DFT results

DFT (r2SCAN) gives the Al interstitial (Al_i) in rutile germanium(IV) oxide (remark: a lower state may be missing) a unpaired electrons (charge +3) of 0.0 and a unpaired electrons (charge +2) of 1. r2SCAN+rVV10 gives a Bi dopant on a S site (Bi_S) in molybdenite (moly disulfide) (P63/mmc) a unpaired electrons (charge 0) of 1, a unpaired electrons (charge -1) of 0.0 and a local moment on the Bi atom (charge 0, in its PAW sphere) of 0.17 μB.